| formula | space group | system | functional | result |
|---|---|---|---|---|
| NaAsS2 | P21 | wavelength: 1550 | crystal optics for second-harmonic generation (r2SCAN's bands, shifted to HSE06's gap) | spatial walk-off in the optimum phase-matching direction for SHG of 1550 nm light 7.8 degrees; Δn at 1550 nm 0.494; minimum phase-matchable second-harmonic wavelength λ$_{SH}$ 584 nm |
| Al$_{20}$ThV$_2$ | Fd-3m, cubic | - | DFT-r2SCAN | net magnetization 0.00 μB per atom |